Calculated properties

1. BaSrGe (F-43m): vdW-DF2 longitudinal speed of sound in a polycrystal 3.102 km/s, transverse speed of sound in a polycrystal 1.699 km/s, elastic Debye temperature 160.8 K
2. trigonal C2 Si1 Ti2 W1 (No. 156): HSE06 hybrid DFT density of states within about 0.4 eV of the Fermi level 0.307 states/eV per atom
3. tetragonal Li2 Si1 Te4 Zn1 (No. 121): PET-OMAD-S (machine-learned potential) elastic constant C44 11.45 GPa, Poisson's ratio (Hill average) 0.324, longitudinal speed of sound in a polycrystal 3.159 km/s, transverse speed of sound in a polycrystal 1.611 km/s, elastic Debye temperature 176.7 K
4. monoclinic Ag1 Cs1 K1 Sb1 (No. 11), -1.2% isotropic strain within the (001) plane: GGA-PBEsol (remark: without LO-TO splitting) top optical phonon 197 cm-1